Simulation summary

With SCAN+rVV10, we obtain for IrPtSn4(101) surface [#123] (film thickness 3.7 Å) (remark: doubtful: it includes the strain energy of another functional's geometry) a surface energy of 0.9 J/m².

With MVS, we obtain for aluminum substituting for zinc in La2ZnCrO6 [#148] (1 out of 4) a net spin moment of the cell of 9 μB and a largest spin moment on one atom of 2.504 μB.

Calculations on a free-standing 2D crystal of Sr2SeBr2 [#166] (3L) with r2SCAN+D3(BJ) yield a cleavage energy of 0.2 J/m².

With r2SCAN+rVV10, we obtain for Fe2Ge(110) surface [#139] (film thickness 10.8 Å) a density of states within about 0.2 eV of the Fermi level of 0.497 states/eV per atom, a spin polarisation near the Fermi level of -37.78 % and a largest spin moment on one atom of 2.844 μB.

Calculations on CrPt5 [P4/mmm] with r2SCAN yield a net moment of 0.4 μB per atom.

With r2SCAN, we obtain for neutral interstitial hydrogen in Ca3Mg7In4 [#2] (28-atom supercell, referenced to the pure elements) a defect formation energy of 0.1 eV.

Calculations on molybdenum substituting for hafnium (13-fold site) in Hf6CoGa2 [#189] (Mo doping level: 5.56%) with PBEsol+DMFT yield a largest lasting moment of a d shell in the paramagnet of 0.204 μB and a largest instantaneous moment of a d shell of 1.840 μB.

With PET-OMAD-S+D3(BJ) (machine-learned potential), we obtain for CsKAu2 [#123] an energy of mixing from CsAu and KAu in the Pm-3m structure of 20.30 meV/atom.